Calculated properties

formula	space group	method	result
PbSiGe2	P-4m2	PBE	density of states within about 0.2 eV of the Fermi level 0.111 states/eV per atom
NbCrN₂	Pmm2	PBEsol	density of states within about 0.2 eV of the Fermi level 0.452 states/eV per atom; mean Fermi velocity 2.721 10⁵ m/s